{"formula": "Sc4Pt3", "sg": "No. 148", "xc": "r²SCAN", "ε″ (interband, 0.5 eV)": 100, "ε″ (interband, 0.75 eV)": 56, "ε″ (interband, 1 eV)": 41, "ε″ (interband, 1.25 eV)": 33, "ε″ (interband, 1.5 eV)": 26, "ε″ (interband, 2 eV)": 12}
{"formula": "BaAgAl", "sg": "No. 12", "xc": "r²SCAN", "Ba-site V_zz [×10²¹ V/m²]": 8.22, "Ba-site field-gradient asymmetry parameter": 0.57, "magnitude of the Ba quadrupole coupling constant [MHz]": 46.9, "highest zero-field quadrupole resonance frequency of the Ba nuclei [MHz]": 24.7, "Ag-site V_zz [×10²¹ V/m²]": 11.8, "Ag-site field-gradient asymmetry parameter": 0.61}
{"formula": "NbCo2Ir", "sg": "P4/mmm", "xc": "r²SCAN", "ε″ (interband, 0.5 eV)": 34, "ε″ (interband, 0.75 eV)": 23, "ε″ (interband, 1 eV)": 29, "ε″ (interband, 1.25 eV)": 31, "ε″ (interband, 1.5 eV)": 37, "ε″ (interband, 2 eV)": 50}
{"formula": "RbK2ZnCl5", "sg": "No. 140", "xc": "r²SCAN+rVV10", "in-plane (ab) electron effective mass [mₑ]": 0.50, "electron effective mass m_e* along the c direction [mₑ]": 0.46}
{"formula": "Sr2CoTeO6", "sg": "P21/c", "xc": "HSE", "computed energy band gap [eV]": 3.25}
{"formula": "LaPTe", "sg": "Pnma", "xc": "r²SCAN+rVV10", "La 5d orbital occupancy per atom": 2.1, "La 4f orbital occupancy per atom": 0.2, "occupied La 4f band center relative to the Fermi level [eV]": -1.68, "P 3p orbital occupancy per atom": 3.4, "occupied P 3p band center relative to the Fermi level [eV]": -2.74, "Te 5s orbital occupancy per atom": 1.6}
{"formula": "olivine-type Ca2SiSe4", "xc": "r²SCAN+rVV10", "m*_DOS (electrons) [mₑ]": 1.7, "effective density of states in the conduction band at room temperature [per cm³]": 5.6e+19, "CB1–CB2 separation [eV]": 0.00, "effective mass of holes [mₑ]": 1.5, "hole DOS mass m_dh [mₑ]": 2.9, "N_v at room temperature [per cm³]": 1.2e+20}
{"formula": "GeVF4", "sg": "Pmn21", "xc": "r²SCAN+U", "mean local plus induced spin moment per V atom [μ_B]": 3}
{"formula": "Cs2Mo3O10", "sg": "No. 15", "xc": "r²SCAN shifted to the HSE06 gap", "refractive index at 589 nm in a direction 16° from the a axis": 1.90, "refractive index n_b at 589 nm": 1.92, "refractive index at 23° from [001] at a wavelength of 589 nm": 1.95}
{"formula": "Sr3Pd2Pt2Ga4", "sg": "No. 164", "xc": "r²SCAN", "electronic density of states at the Fermi level N(E_F) [per eV per atom]": 0.51}
{"formula": "Li2Sr2UTe5", "sg": "No. 12", "xc": "r²SCAN+rVV10", "magnitude of the Sr quadrupole coupling constant [MHz]": 20.2, "highest zero-field quadrupole resonance frequency of the Sr nuclei [MHz]": 3.32}
{"formula": "MgNiSi2O6", "sg": "C2/c", "xc": "r²SCAN+U", "hole effective mass along a [mₑ]": 4.1, "effective mass of holes along c* [mₑ]": 16, "hole mass along the b-axis [mₑ]": 20}
{"formula": "Pd2Ge", "sg": "I4/mmm", "xc": "r²SCAN", "ε″ (interband, 0.5 eV)": 29, "ε″ (interband, 0.75 eV)": 17, "ε″ (interband, 1 eV)": 19, "ε″ (interband, 1.25 eV)": 17, "ε″ (interband, 1.5 eV)": 14, "ε″ (interband, 2 eV)": 12}
{"formula": "CaYPd6", "sg": "No. 123", "xc": "r²SCAN", "unscreened intraband plasma energy [eV]": 4.43, "lowest volume plasmon energy E_p [eV]": 8.90, "solar-weighted absorptance of an optically thick sample [%]": 49, "T_vis of a 10 nm film [%]": 25, "hyperbolic spectral bandwidth Δ(ħω) [eV]": 0.00, "absorptive part ε_2 of the interband dielectric function averaged from 800 to 2500 nm": 11}
{"formula": "Sr3PdIrO6", "sg": "No. 15", "xc": "r²SCAN", "mean local plus induced spin moment per Ir atom [μ_B]": 1}
{"formula": "La4Mn3Sb8", "sg": "No. 121", "xc": "r²SCAN+rVV10", "spontaneous magnetization [T]": 0.13, "spin polarization P at the Fermi energy [%]": -33}